First-principles data

Crystal  Symmetry  Theory  Density of states within about 0.4 eV of the Fermi level [states/eV per atom]
Lu3ScB8  P6/mmm  r²SCAN+SOC  0.263